Calculated properties

With HSE06, we obtain for Mn at an interstitial site (Mn_i) in monoclinic zirconium oxide (P21/c, No. 14) a nearest-neighbour Mn–O distance, charge state +5 of 1.81 angstrom, a nearest-neighbour Mn–O distance, charge state +4 of 1.81 angstrom, a nearest-neighbour Mn–O distance, charge state +3 of 1.84 angstrom, a nearest-neighbour Mn–O distance, charge state +2 of 1.89 angstrom, a nearest-neighbour Mn–O distance, charge state +1 of 2.03 angstrom and a nearest-neighbour Mn–O distance, charge state 0 of 2.04 angstrom.